{"compound": "Bi(SeO3)Cl", "space_group": "P212121", "method": "r²SCAN", "remark": "without LO-TO splitting", "highest-frequency Γ mode without LO–TO splitting [1/cm]": 805}